zinc-blende ZnSe (F-43m), B on Zn's site, charge +1 | DFT-r2SCAN | B displacement from the ideal lattice site 0.00 Å